Calculated properties

With r²SCAN+rVV10, we obtain for HCl/m-HfO2(-111) at a coverage of 3.1 HCl per nm², starting from the clean surface (1.31 nm² slab cell) (remark: a rebuilt layer, which a real surface needn't reach) a mean net atomic charge (Bader) of added H with 1 O neighbours of 0.62 e and a r(H-O), average bond length for added H atoms bonded to 1 O of 0.974 Å.